r²SCAN run on Mo [Im-3m, #229], Ti_Mo-N_i pair, 108 atoms in the defect-free supercell finished: distance between the titanium and nitrogen atoms in the most energetically favorable arrangement found = 1.89 Å
ωB97X-D3(BJ) run on an intermediate of the gas-phase ligand exchange Ti(N(CH3)2)3Cp + BH3 → TiH(N(CH3)2)2Cp + BH2N(CH3)2, singlet, with both the old and the new bonds finished: r_Ti–N (bond cleaved in the reaction) = 2.13 Å, Ti-N Mayer bond order (bond broken by the reaction) = 0.53, r_B–H (bond cleaved in the reaction) = 1.27 Å, B-H Mayer bond order (bond broken by the reaction) = 0.67, r(Ti–H) for the bond made in the reaction = 1.95 Å, MBO(Ti–H) for the bond formed during the reaction = 0.33
B3LYP-D4/C-PCM run on second transition state in the aqueous cleavage of the Ti-N bond of Ti(OH)3-NHTi(OH)3 (a cluster model of the oxidised surface of a nitride of Ti) by NH3, 3 further explicit waters, etchant at 1 mol/L, a path on which the metal first binds the new group; at this point: Ti-N breaks finished: Ti(central)–N(leaving) bond length = 3.249 Å, unsigned wavenumber of the imaginary mode = 85 cm⁻¹
B3LYP-D4/C-PCM run on the third transition state in the aqueous cleavage of the Ti-N bond of Ti(OOH)(OH)2-NHTi(OH)3 (a cluster model of titanium nitride in peroxide) by HO2⁻ (keeping its O-O bond), 3 further explicit waters, etchant at 1 mol/L, a path on which the metal first binds the new group; at this point: Ti-O forms and H transfer finished: Ti(central)–N(leaving) bond length = 2.103 Å, unsigned wavenumber of the imaginary mode = 669 cm⁻¹, r(Ti–O, forming) = 2.028 Å, angle between the forming bond and the leaving-group bond = 86 degrees
B3LYP-D4/C-PCM run on first transition state in the aqueous cleavage of the Ti-N bond of Ti(OOH)(OH)2-NHTi(OH)3 (a cluster model of titanium nitride in peroxide) by HCl, 3 further explicit waters, etchant at 1 mol/L, its parts already together, a path on which the metal first binds the new group; at this point: Ti-Cl forms finished: Ti(central)–N(leaving) bond length = 2.087 Å, unsigned wavenumber of the imaginary mode = 92 cm⁻¹, r(Ti–Cl, forming) = 3.206 Å, angle between the forming bond and the leaving-group bond = 77 degrees
B3LYP-D4/C-PCM run on the second transition state in the aqueous cleavage of the Ti-N bond of Ti(OH)3-NH2 (a cluster model of the oxidised surface of a nitride of Ti) by HF, 3 further explicit waters, etchant at 1 mol/L, a path on which the metal first binds the new group; at this point: Ti-N breaks finished: Ti(central)–N(leaving) bond length = 3.017 Å, unsigned wavenumber of the imaginary mode = 167 cm⁻¹
B3LYP-D4/C-PCM run on intermediate in the aqueous cleavage of the Ti-N bond of Ti(OH)3-NHTi(OH)3 (a cluster model of the oxidised surface of a nitride of Ti) by H3PO4, 3 further explicit waters, etchant at 1 mol/L, a path on which the metal first binds the new group; at this point: with the bond whole and a new group other than water on the metal finished: Ti(central)–N(leaving) bond length = 2.150 Å
B3LYP-D4/C-PCM run on transition state in the aqueous cleavage of the Ti-N bond of Ti(OOH)(OH)2-NHTi(OH)3 (a cluster model of titanium nitride in peroxide) by OH⁻, 3 further explicit waters, etchant at 1 mol/L, hydrolysis; at this point: Ti-N breaks finished: Ti(central)–N(leaving) bond length = 3.026 Å, unsigned wavenumber of the imaginary mode = 76 cm⁻¹
PBE0-D3(BJ) run on gaseous Ti(NHtBu)4 finished: Ti-L bond length (L bound through N) = 1.904 Å, intrinsic atomic orbital partial charge on the central titanium = 1.36 e, Q_Bader of the central Ti = 2.17 e
PBE0-D3(BJ) run on gaseous Ti(NMe2)3(OSiH3) finished: Ti-L bond length (L bound through N) = 1.884 Å, Ti-L bond length (L bound through O) = 1.843 Å, intrinsic atomic orbital partial charge on the central titanium = 1.36 e, Q_Bader of the central Ti = 2.16 e
ωB97X-D3(BJ) run on the gas-phase ligand exchange TiF4 + Al(N(CH3)2)3 → Ti(N(CH3)2)F3 + Al(N(CH3)2)2F finished: length of the newly formed Ti–N bond in the first product = 1.83 Å, Mayer bond order of the new Ti-N bond in the first product = 1.12, Hirshfeld charge of Ti in the first product = 0.70 e, r(Al–F) for the bond formed in the second product = 1.66 Å, MBO of the newly formed Al–F bond in product 2 = 1.05, Hirshfeld charge of the aluminum atom in the second product = 0.64 e
B3LYP-D4/C-PCM run on second intermediate in the aqueous cleavage of the Ti-N bond of Ti(NH2)3-NHTi(NH2)3 (a cluster model of a nitrogen-rich nitride of Ti) by H2O2 (keeping its O-O bond), 3 further explicit waters, etchant at 1 mol/L, a path on which the metal first binds the new group; at this point: with the bond whole and a new group other than water on the metal finished: Ti(central)–N(leaving) bond length = 2.107 Å
B3LYP-D4/C-PCM run on the third transition state in the aqueous cleavage of the Ti-N bond of Ti(OH)3-NHTi(OH)3 (a cluster model of the oxidised surface of a nitride of Ti) by HF2⁻, 3 further explicit waters, etchant at 1 mol/L, a path on which the metal first binds the new group; at this point: Ti-N breaks finished: Ti(central)–N(leaving) bond length = 3.152 Å, unsigned wavenumber of the imaginary mode = 72 cm⁻¹
B3LYP-D4/C-PCM run on first transition state in the aqueous cleavage of the Ti-N bond of Ti(OH)3-NH2 (a cluster model of the oxidised surface of a nitride of Ti) by H2O2 (keeping its O-O bond), 3 further explicit waters, etchant at 1 mol/L, a path on which the metal first binds the new group; at this point: Ti-O forms finished: Ti(central)–N(leaving) bond length = 2.215 Å, unsigned wavenumber of the imaginary mode = 73 cm⁻¹, r(Ti–O, forming) = 3.130 Å, angle between the forming bond and the leaving-group bond = 67 degrees
ωB97X-D3(BJ) run on transition state of the gas-phase silylation Ti(N(CH3)2)3Cp + SiH4 → Ti(N(CH3)2)2(SiH3)Cp + HN(CH3)2, singlet-state reaction finished: r(Ti–N) for the bond being broken = 2.13 Å, order of the breaking titanium-nitrogen bond from Mayer analysis = 0.59, r(H–Si) for the bond being broken = 2.00 Å, order of the breaking hydrogen-silicon bond from Mayer analysis = 0.64, length of the developing titanium–silicon bond = 3.76 Å, Mayer bond order (MBO) of the Ti–Si bond being formed = 0.11
PBE0-D3(BJ) run on gaseous Ti(NCO)(OMe)3 finished: Ti-L bond length (L bound through N) = 1.926 Å, Ti-L bond length (L bound through O) = 1.771 Å, intrinsic atomic orbital partial charge on the central titanium = 1.49 e, Q_Bader of the central Ti = 2.32 e
ωB97X-D3(BJ) run on gaseous Ti(NHMe)(OMe)3, name: trimethoxo(methylamido)titanium finished: Ti–N separation = 1.882 Å, smallest titanium–oxygen internuclear separation (central atom to ligand) = 1.790 Å, longest center-to-ligand Ti–O distance = 1.801 Å, min ∠N-Ti-O = 108 degrees, largest N–Ti–O bond angle = 110 degrees, smallest ∠(O–Ti–O) = 105 degrees
B3LYP-D4/C-PCM run on the first intermediate in the aqueous cleavage of the Ti-N bond of Ti(OH)3-NHTi(OH)3 (a cluster model of the oxidised surface of a nitride of Ti) by Cl⁻, 3 further explicit waters, etchant at 1 mol/L, a path on which the metal first binds the new group; at this point: with the bond whole and a new group other than water on the metal finished: Ti(central)–N(leaving) bond length = 1.930 Å, new-bond length d(Ti–Cl) = 2.702 Å, angle between the newly formed bond and the leaving-group bond = 86 degrees
ωB97X-D3(BJ) run on an intermediate of the gas-phase protolysis Ti(N(CH3)2)3Cp + HCl → Ti(N(CH3)2)2CpCl + HN(CH3)2, singlet, whose only reacting bonds are the old Ti-N and the new H-N, off the path finished: r_Ti–N (bond cleaved in the reaction) = 2.13 Å, Ti-N Mayer bond order (bond broken by the reaction) = 0.59, r_H–Cl (bond cleaved in the reaction) = 1.91 Å, H-Cl Mayer bond order (bond broken by the reaction) = 0.39, r(Ti–Cl) for the bond made in the reaction = 3.99 Å, MBO(Ti–Cl) for the bond formed during the reaction = 0.11
B3LYP-D4/C-PCM run on second transition state in the aqueous cleavage of the Ti-N bond of Ti(OH)3-NHTi(OH)3 (a cluster model of the oxidised surface of a nitride of Ti) by HO2⁻ (keeping its O-O bond), 3 further explicit waters, etchant at 1 mol/L, a path on which the metal first binds the new group; at this point: 2 H transfers finished: Ti(central)–N(leaving) bond length = 2.185 Å, unsigned wavenumber of the imaginary mode = 625 cm⁻¹
B3LYP-D4/C-PCM run on intermediate in the aqueous cleavage of the Ti-N bond of Ti(OH)3-NH2 (a cluster model of the oxidised surface of a nitride of Ti) by HO2⁻ (keeping its O-O bond), 3 further explicit waters, etchant at 1 mol/L, a path on which the metal first binds the new group; at this point: with the bond whole and a new group other than water on the metal finished: Ti(central)–N(leaving) bond length = 2.236 Å
ωB97X-D3(BJ) run on the gas-phase protolysis Ti(N(CH3)2)4 + HCl → Ti(N(CH3)2)3Cl + HN(CH3)2 finished: length of the reacting Ti–N bond in the first reactant = 1.90 Å, MBO of the reacting Ti–N bond in reactant 1 = 0.96, atomic charge of Ti in the first reactant from Hirshfeld population analysis = 0.51 e, second reactant's reacting H–Cl bond length = 1.28 Å, MBO(H–Cl) for the reacting bond in the second reactant = 0.99
B3LYP-D4/C-PCM run on first transition state in the aqueous cleavage of the Ti-N bond of Ti(OH)3-NHTi(OH)3 (a cluster model of the oxidised surface of a nitride of Ti) by HF2⁻ with NH4⁺, 3 further explicit waters, etchant at 1 mol/L, its parts already together, a path on which the metal first binds the new group; at this point: Ti-F forms and H transfer finished: Ti(central)–N(leaving) bond length = 2.155 Å, unsigned wavenumber of the imaginary mode = 458 cm⁻¹, r(Ti–F, forming) = 2.094 Å, angle between the forming bond and the leaving-group bond = 83 degrees
B3LYP-D4/C-PCM run on second intermediate in the aqueous cleavage of the Ti-N bond of Ti(OOH)(OH)2-NHTi(OH)3 (a cluster model of titanium nitride in peroxide) by H3PO4, 3 further explicit waters, etchant at 1 mol/L, a path on which the metal first binds the new group; at this point: with the bond whole and a new group other than water on the metal finished: Ti(central)–N(leaving) bond length = 2.104 Å
B3LYP-D4/C-PCM run on the second intermediate in the aqueous cleavage of the Ti-N bond of Ti(OOH)(OH)2-NHTi(OH)3 (a cluster model of titanium nitride in peroxide) by HF2⁻, 3 further explicit waters, etchant at 1 mol/L, a path on which the metal first binds the new group; at this point: with the bond whole and a new group other than water on the metal finished: Ti(central)–N(leaving) bond length = 2.239 Å
ωB97X-D3(BJ) run on gaseous Ti(NCO)4, name: tetrakis(isocyanato)titanium finished: centre-to-ligand Ti–N distance = 1.865 Å, smallest ∠(N–Ti–N) = 109 degrees, largest nitrogen–titanium–nitrogen bond angle = 110 degrees
ωB97X-D3(BJ) run on the gas-phase silylation Ti(N(CH3)2)3Cp + Si2H6 → Ti(N(CH3)2)2(SiH3)Cp + SiH3N(CH3)2 finished: length of the reacting Ti–N bond in the first reactant = 1.91 Å, MBO of the reacting Ti–N bond in reactant 1 = 1.00, atomic charge of Ti in the first reactant from Hirshfeld population analysis = 0.44 e, length of the reacting Si–Si bond in the second reactant = 2.33 Å, MBO of the reacting Si–Si bond in reactant 2 = 0.95, q_Hirshfeld(Si) at the reaction site in reactant 2 = 0.2 e
B3LYP-D4/C-PCM run on the first transition state in the aqueous cleavage of the Ti-N bond of Ti(OOH)(OH)2-NHTi(OH)3 (a cluster model of titanium nitride in peroxide) by HF2⁻, 3 further explicit waters, etchant at 1 mol/L, a path on which the metal first binds the new group; at this point: Ti-F forms and H transfer finished: Ti(central)–N(leaving) bond length = 2.072 Å, unsigned wavenumber of the imaginary mode = 62 cm⁻¹, r(Ti–F, forming) = 2.931 Å, angle between the forming bond and the leaving-group bond = 67 degrees
B3LYP-D4/C-PCM run on fourth transition state in the aqueous cleavage of the Ti-N bond of Ti(OH)3-NH2 (a cluster model of the oxidised surface of a nitride of Ti) by H2O2 (keeping its O-O bond), 3 further explicit waters, etchant at 1 mol/L, a path on which the metal first binds the new group; at this point: Ti-N breaks finished: Ti(central)–N(leaving) bond length = 3.065 Å, unsigned wavenumber of the imaginary mode = 180 cm⁻¹
B3LYP-D4/C-PCM run on second transition state in the aqueous cleavage of the Ti-N bond of Ti(OH)3-NHTi(OH)3 (a cluster model of the oxidised surface of a nitride of Ti) by Cl⁻, 3 further explicit waters, etchant at 1 mol/L, a path on which the metal first binds the new group; at this point: 2 H transfers finished: Ti(central)–N(leaving) bond length = 2.180 Å, unsigned wavenumber of the imaginary mode = 1193 cm⁻¹
r²SCAN run on Ir [Fm-3m, #225], Ti_Ir-N_i pair, 108 atoms in the defect-free supercell finished: distance between the titanium and nitrogen atoms in the most energetically favorable arrangement found = 1.87 Å
B3LYP-D4/C-PCM run on first transition state in the aqueous cleavage of the Ti-N bond of Ti(OH)3-NHTi(OH)3 (a cluster model of the oxidised surface of a nitride of Ti) by acetic acid, 3 further explicit waters, etchant at 1 mol/L, a path on which the metal first binds the new group; at this point: Ti-O forms finished: Ti(central)–N(leaving) bond length = 2.089 Å, unsigned wavenumber of the imaginary mode = 40 cm⁻¹, r(Ti–O, forming) = 3.007 Å, angle between the forming bond and the leaving-group bond = 68 degrees